{"compound": "Mg3RhAu", "space_group": "Cmcm", "method": "DFT (r2SCAN)", "plasma frequency [eV]": 5.74, "√⟨v_F²⟩ [×10⁵ m/s]": 7.81, "ρλ [×10⁻¹⁶ Ω m²]": 12.1, "lowest Drude plasma frequency [eV]": 4.49, "maximum plasma frequency [eV]": 6.29, "figure of merit ρλ along the optimal transport axis [×10⁻¹⁶ Ω m²]": 9.74}